Calculated properties

Compound & Symmetry & System & Method & Formation energy [eV] \\
\hline
Ta₃Mo₂ & P4/mmm, No. 123 & neutral molybdenum monovacancy (VMo) (site 2 of 2), 40-atom simulation cell, Ta-rich chemical potentials & GGA-PBEsol & 2.94 \\